Calculated properties

Formula & System & Method & Remark & C_Q(⁶⁷Zn) [MHz] \\
\hline
amorphous InGaZnO4 (cooled at 270 K/ps) & Zn atom (bonded to 4 O; 3.64 Å from the defect) at an O vacancy (charge 0; the missing O was bonded to 2 In and 1 Ga; nearest metals Ga at 1.7 Å, In at 2.0 Å, In at 2.5 Å, Zn at 2.9 Å and In at 3.0 Å) & LAK on r²SCAN geometries & such values missed their lab check; a learned potential made the glass & 44.3 \\